DFT results

PET-OMAD-S (machine-learned potential) run on L10 TaIr finished: lowest optical phonon at the zone centre (negative if imaginary) = 132.1 cm⁻¹
DFT-PBEsol run on O8 Sc3 Y1 (Cm, monoclinic), -1.6% biaxial strain in the (010) plane (remark: without LO-TO splitting) finished: top optical phonon = 936 cm-1
DFT-PBEsol run on Ca1 I1 Sb1 Sr1 (R3m, rhombohedral) finished: lowest optical phonon at the zone centre (negative if imaginary) = 52.55 cm⁻¹, mean electronic relative permittivity = 7.044, mean lattice thermal conductivity at 300 K = 0.828 W/(m K), lattice thermal conductivity across the c axis at 300 K = 0.875 W/(m K), lattice thermal conductivity along the c axis at 300 K = 0.732 W/(m K), mean lattice thermal conductivity at 300 K with a single isotope of each element = 0.830 W/(m K)
BLYP run on MgYIr2Ga2 (P-3m1), +1% biaxial strain in the (0001) plane finished: density of states within about 0.2 eV of the Fermi level = 0.303 states/eV per atom
Stillinger-Weber (force field) run on Cd2 Hg1 S2 Te1 (Imm2, orthorhombic) (remark: without LO-TO splitting) finished: top optical phonon = 363 cm-1
HSE12s run on Mo2PtAg (Pmm2) finished: calculated band gap = 0.0 eV
DFT-HSE06 run on Co4 Mo1 Ti5 (P4/mmm, tetragonal), -0.75% biaxial strain in the (110) plane finished: density of states within about 0.2 eV of the Fermi level = 0.660 states/eV per atom, energy relative to the unstrained cell = 1.313 meV/atom, mean in-plane stress, positive in tension = -2.295 GPa
DFT-HSE06 run on FeMn4 (I4/m) (remark: not the ground state; doubtful) finished: volume = 10 Å³/atom
DFT-PBEsol run on Ca2MgGa3 (R-3m), on the lattice of Ca2MgAl3 finished: density of states within about 0.2 eV of the Fermi level = 0.493 states/eV per atom, Drude plasma energy (mean over directions) = 6.209 eV, Drude plasma energy (in the basal plane) = 6.811 eV, Drude plasma energy (along c) = 4.781 eV, resistivity times mean free path, ρλ (mean over directions) = 11.21 10⁻¹⁶ Ω m², resistivity times mean free path, ρλ (in the basal plane) = 9.980 10⁻¹⁶ Ω m²
PET-OMat-S (machine-learned potential) run on As1 Cu1 S1 (P-3m1, trigonal) finished: shear modulus (Hill average) = 24.15 GPa, Young's modulus (Hill average) = 64.84 GPa, elastic constant C11 = 101.9 GPa, elastic constant C12 = 58.12 GPa, elastic constant C13 = 38.27 GPa, elastic constant C33 = 146.9 GPa
DFT-HSE06 run on SiSn (P-6m2), at 0.5 GPa finished: calculated band gap = 0.7 eV
DFT (LDA) run on As2CuO4 (P4/ncc) (remark: not the ground state; doubtful: it includes the strain energy of another functional's geometry) finished: energy of formation = -1.2 eV/atom
DFT (LDA) run on Nb2MoCo (P4/mmm), +1.2% uniaxial strain along [001] finished: density of states within about 0.2 eV of the Fermi level = 1.000 states/eV per atom, mean Fermi velocity = 2.895 10⁵ m/s, largest spin moment on one atom = 0.000 μB
r²SCAN+D4 run on Li1 O2 Sb1 (C2/c, monoclinic) finished: static permittivity = 9
HISS run on Cu2MnI4 (I-42m) finished: net moment = 0.0 μB/atom
DFT-r2SCAN run on RbKCd2Cl4Br2 (I4/mmm) finished: mean electron mass = 0.25 m_e
DFT-HSE06 run on ordered Mg₀.₅Zn₁.₅LaAl₂ (P-4m2, tetragonal) finished: calculated band gap = 0.0 eV
DFT (LDA) run on Al1 Co1 Cu1 Nb1 (F-43m, cubic) finished: bulk modulus = 208 GPa
rMS-RPBEl run on Ca1 La1 Pt4 (Immm, orthorhombic) finished: energy of formation = -0.9 eV/atom
PET-MAD-S 1.6 (machine-learned potential) run on Ga1 In6 Sb7 (R3m, rhombohedral) finished: energy of formation = -0.2 eV/atom
HISS+SOC run on Al4 Ga1 N3 Sb2 (C2, monoclinic) finished: calculated band gap = 0.0 eV
DFT-HSE06 run on Ba3Ga3Ge2SbO14 (P321) finished: lowest optical phonon at the zone centre (negative if imaginary) = 74.42 cm⁻¹
DFT-PBEsol run on Al1 Cu3 Sr2 (Cm, monoclinic) finished: calculated band gap = 0.0 eV
DFT-PBEsol run on Ga1 N3 Sc1 Y1 (P3m1, trigonal) finished: bulk modulus = 195 GPa